Computed values

With DFT-r2SCAN, we obtain for interstitially dissolved C at the (101) twin boundary in NiSi of MnP type (minimum-energy interstitial configuration, one solute per 1.01 nm²) (remark: not checked against measurements) a segregation energy relative to an interstitial site in bulk NiSi (negative = favourable) of -1.35 eV.